{"formula": "CsCl-type AlRu", "case": "Cd replacing Ru, 1-in-16 replacement", "xc": "PET-OMat-S (machine-learned potential)", "substitution energy [eV]": 0.9}
{"formula": "HgCu2SiSe4", "sg": "Pmn2_1, No. 31", "case": "Ge replacing Si, 1-in-4 replacement", "xc": "DFT-HSE06", "remark": "doubtful: it includes the strain energy of another functional's geometry", "substitution energy [eV]": 0.5}
{"formula": "Co2MgP2", "sg": "I4/mmm, No. 139", "case": "Ca replacing Mg, 1-in-5 replacement", "xc": "DFT-r2SCAN", "substitution energy [eV]": -1.1}
{"formula": "Hg3Zn5S5Se3", "sg": "P3m1", "case": "Br substituting for Se (next to 4 Hg), 1 in 9", "xc": "DFT-r2SCAN", "substitution energy [eV]": 0.2}
{"formula": "ordered Cd0.4Hg0.4Zn0.2S", "sg": "F222, No. 22", "case": "Al replacing Hg, 1-in-6 replacement", "xc": "r²SCAN+D3(BJ)", "substitution energy [eV]": -1.4}
{"formula": "Fe4TaSc", "sg": "F-43m, No. 216", "case": "Hf replacing Ta, 1-in-4 replacement", "xc": "DFT-PBEsol", "substitution energy [eV]": -0.5}
{"formula": "Al2WNb3C2", "sg": "P3m1, No. 156", "case": "B replacing C (next to 6 Nb), 1-in-8 replacement", "xc": "DFT-r2SCAN", "substitution energy [eV]": 0.4}
{"formula": "A15 V3Sb", "sg": "Pm-3n", "case": "As substituting for Sb, 1 in 8", "xc": "DFT-PBEsol", "substitution energy [eV]": -0.8}
{"formula": "InV4C2Sb", "sg": "P-6m2, No. 187", "case": "Ta replacing vanadium (site 2 of 2), 1-in-16 replacement", "xc": "DFT-HSE06", "substitution energy [eV]": 0.0}
{"formula": "Zn8Cu4Ag", "sg": "C2/m, No. 12", "case": "Au replacing Zn (12-fold site), 1-in-16 replacement", "xc": "PET-MAD-S 1.6 (machine-learned potential)", "substitution energy [eV]": 0.0}
{"formula": "phenacite-type Ge3N4", "case": "Sc replacing Ge, 1-in-12 replacement", "xc": "vdW-DF2", "remark": "doubtful: it includes the strain energy of another functional's geometry", "substitution energy [eV]": -2.3}
{"formula": "CdMg2Te3", "sg": "Cc, No. 9", "case": "I replacing Te (site 1 of 3), 1-in-18 replacement", "xc": "mBEEF", "remark": "doubtful: it includes the strain energy of another functional's geometry", "substitution energy [eV]": 1.4}
{"formula": "CrVO4-type InPO4", "sg": "Cmcm", "case": "Ge substituting for In, 1 in 6", "xc": "PET-OMat-S+D3(BJ) (machine-learned potential)", "substitution energy [eV]": 2.0}
{"formula": "Ag3PS4", "sg": "Pmn2_1, No. 31", "case": "Nb replacing Ag (site 1 of 2), 1-in-12 replacement", "xc": "DFT-PBEsol", "substitution energy [eV]": 0.3}
{"formula": "NbZr2HfN4", "sg": "P4/mmm, No. 123", "case": "Bi replacing Zr, 1-in-8 replacement", "xc": "TM", "remark": "doubtful: it includes the strain energy of another functional's geometry", "substitution energy [eV]": 7.6}
{"formula": "CaCrNiAs2", "sg": "I-4m2", "case": "Mo substituting for Cr, 1 in 5", "xc": "r²SCAN+rVV10", "remark": "doubtful: it includes the strain energy of another functional's geometry", "substitution energy [eV]": 0.3}
{"formula": "alpha-Cr2Ti", "case": "Y replacing Ti, 1-in-8 replacement", "xc": "r²SCAN+rVV10", "substitution energy [eV]": 2.5}
{"formula": "Cd8SSe3Te4", "sg": "P3m1", "case": "P substituting for Se (site 2 of 3), 1 in 9", "xc": "DFT-HSE06", "remark": "doubtful: it includes the strain energy of another functional's geometry", "substitution energy [eV]": 2.4}
{"formula": "Rh2La3C2N3", "sg": "I4/mmm, No. 139", "case": "O replacing C, 1-in-10 replacement", "xc": "DFT-PBEsol", "substitution energy [eV]": -0.2}
{"formula": "Ga3AuPd2Mg3", "sg": "P-62m, No. 189", "case": "In replacing Mg, 1-in-9 replacement", "xc": "SevenNet-l3i5 (machine-learned potential)", "substitution energy [eV]": 0.6}
{"formula": "ordered In0.375Ga0.125Al0.5P", "sg": "P3m1, No. 156", "case": "Ge replacing Al (site 2 of 4), 1-in-12 replacement", "xc": "DFT-r2SCAN", "substitution energy [eV]": 2.1}
{"formula": "ZnScMg2", "sg": "P4mm, No. 99", "case": "Cd replacing Zn, 1-in-8 replacement", "xc": "BEEF-vdW", "substitution energy [eV]": 0.3}
{"formula": "TiPdSi", "sg": "Pnma", "case": "Ga substituting for Si, 1 in 16", "xc": "DFT-PBEsol", "substitution energy [eV]": 0.9}
{"formula": "AlIn2Sc3", "sg": "P4/mmm, No. 123", "case": "Cd replacing In, 1-in-8 replacement", "xc": "LAK", "remark": "doubtful: it includes the strain energy of another functional's geometry", "substitution energy [eV]": 0.4}